Within r2SCAN+rVV10, a surface Zn atom (bonded to 4 O; 1.2 Å below the adsorbate-free surface's top heavy atom) beside intact adsorbed trisilylamine on hydroxylated wz-ZnO(0001) (5.6 μ-OH nm⁻²) (0.92 nm⁻² coverage) (remark: the slab has an unscreened polarization field; at best metastable, as a reacted form is lower; a bond of the surface opens) is found to have a shortest Zn–O bond length of 1.97 angstrom and a largest bonded Zn–O distance of 2.17 angstrom.